Computed values

Crystal; Space group; Case; Functional; Remark; Result
cubic CaF2; -; magnesium at an interstitial site (Mg_i); r2SCAN with HSE06 band edges; "a lower state may be missing; the guest may have taken a host atom's site; the carriers may be the host's own; the host's gap may be too narrow"; "(0/+2) level relative to the valence band maximum 8.07 eV; (0/+2) level's depth below the conduction band minimum 1.37 eV"
bare Cu(111); -; "tricarbonyl(2,3-dimethylbutadiene)ruthenium adsorbed on a full inhibitor layer of butylphosphonic acid (bound by BuPO3H2 → PC4H10O3* + ½ H2; 5.4 per nm²), less one molecule per cell,, 1.48 nm² cell"; optB88-vdW//r2SCAN+rVV10; "not checked against measurements; the reference layer relaxed to a lower form"; molecular adsorption energy (negative if bound) -0.63 eV
the gas-phase protolysis Hf(N(CH3)2)4 + HCl → Hf(N(CH3)2)3Cl + HN(CH3)2; -; -; ωB97X-D3(BJ); -; "length of the reacting Hf–N bond in the first reactant 2.05 Å; MBO of the reacting Hf–N bond in reactant 1 1.04; net charge on the Hf atom in reactant 1 by Hirshfeld partitioning 0.70 e; length of the hydrogen–chlorine bond that reacts in the second reactant 1.28 Å; Mayer bond order of the second reactant's reacting hydrogen–chlorine bond 0.99"
(111)[1-10] symmetric tilt grain boundary in θ-CuAl2; -; -; DFT (r2SCAN); "not checked against measurements; a lower structure may exist"; separation work 2.24 J/m2
O diffusion into the Al-terminated RuAl(100) surface; -; 1.4 O atoms per nm², from the lowest-energy adsorption site to the lowest-energy subsurface site at depth ≤ 2.15 Å; r2SCAN+rVV10 + harmonic transition-state theory on rescaled rev-vdW-DF2 geometries and vibrations; not checked against measurements; "log10 k (k in s⁻¹) at 200 °C -33.0; log10 k (k in s⁻¹) at 300 °C -25.1; log10 k (k in s⁻¹) at 400 °C -19.5"
zinc-blende AlAs; F-43m; Pd on Al's site; r2SCAN with HSE06 band edges; a charge may not be stable; minimum stable charge q_min -2 e
a free-standing (110) film of 10 cation layers cut from rock salt (Fm-3m) MgO; -; 2×2 cell, with 7 H2O taken up on each face per 50 Å² cell; LDA on r2SCAN+rVV10 geometries; "not checked against measurements; some molecules are loosely bound and turn easily; sensitive to the arrangement of H"; unsigned vacuum potential jump ΔV_vac between opposite faces 0.01 eV
gaseous Mo(SiHCl2)Cl3; -; -; ωB97M-V//ωB97X-D3(BJ); the singlet is spin-contaminated, so the true gap may be twice this; singlet–triplet splitting E(S) − E(T) 37.7 kJ mol⁻¹
Sr-substituted wurtzite ZnO (16.7% cation-site substitution); -; fully relaxed, single Zn40Sr8O48 SQS; DFT (LDA); not checked against measurements; square of the thickness-mode electromechanical coupling factor kt 10.2 %
single Cr atom on unsupported single-vacancy (SV) graphene, one C removed and the 3 vacancy-edge atoms exchanged for N; -; -; HSE06+rVV10 on r2SCAN+rVV10 geometries; "the same calculation in r2SCAN+rVV10 missed its lab check; the saddle is unconfirmed"; "saddle-point energy for passing through, measured from the free-atom limit -1.65 eV; transition-state energy for passing through the sheet, relative to an adatom on the pristine sheet -1.39 eV"
MnP-type WP; Pnma, No. 62; -; rev-vdW-DF2; -; "maximum phonon frequency without LO-TO splitting 412 cm^-1; E_ZPE 0.045 eV atom⁻¹; molar vibrational entropy at 298 K (per mole of formula units) 52.2 J/(mol K)"
amorphous In-Ga-Zn oxide (In:Ga:Zn = 5:1:6); -; "Ga atom (neighbours O at 1.83, 1.89 and 1.89 Å; H at 1.62 Å; nearest metal Zn at 3.13 Å; 1.62 Å from the defect) at an O vacancy holding one H (charge -1; as H on metal; the missing O was bonded to 1 In, 1 Ga and 1 Zn; nearest metals Ga at 1.8 Å, Zn at 2.1 Å, In at 2.7 Å, In at 3.0 Å and Zn at 3.0 Å)"; LAK ΔSCF on r2SCAN geometries; "not checked against measurements; a learned potential made the glass; it may ionize in a larger cell; metals trap two of the electrons, and in HSE06 such forms are almost never as stable as charge +1; includes a lasting rearrangement of the glass; without the cell's charged background, about 0.2 eV higher per unit of positive charge"; Ga 2p BE shift vs. mean Ga BE of the defect-free film 0.54 eV
the gas-phase dissociative electron attachment e⁻ + WOF4(NHMe2) → WF4(NHMe2) + O⁻; -; -; ωB97M-V//ωB97X-D3(BJ); not checked against measurements; thermodynamic threshold (T = 0 K) 5.53 eV
H-passivated Si(111) surface with one H bonded to each top-layer Si; -; "band of the Si-H stretch of SiH bonded to three Si (the higher in wavenumber of 2 such; 2 modes per cell) at the reacting site after the step Si-H* + Hf(NEtMe)4 → Si-Hf(NEtMe)3* + HNEtMe, lateral cell size 1.2 nm²"; DFT (PBEsol); the product may have lower forms; mean bond distance of the stretching bonds 1.508 Å
low-density amorphous structure of InGaZnO4 at 5.24 grams per cubic centimetre; -; "O atom (bonded to 1 In and 2 Ga; 2.43 Å from the defect) at an O vacancy holding one H (charge -1; as H on metal; the missing O was bonded to 2 In, 1 Ga and 1 Zn; nearest metals Zn at 1.8 Å, Ga at 1.9 Å, In at 2.0 Å, In at 2.6 Å and In at 3.8 Å)"; LAK on r2SCAN geometries; "such values missed their lab check; a learned potential made the glass; it may ionize in a larger cell; metals trap two of the electrons, and in HSE06 such forms are almost never as stable as charge +1"; ¹⁷O NMR quadrupolar coupling parameter C_Q 4.10 MHz
amorphous SiO2 with 4.1 F per nm²; -; aniline adsorbed, 1.45 nm² cell, gas at 10 Pa; transition-state theory on ωB97M-V//r2SCAN+rVV10; "not checked against measurements; one patch of a glass that a learned potential made; the slab has a lower form"; log10 of the equilibrium fractional coverage by the intact molecule at 250 °C, ignoring reactions -6.3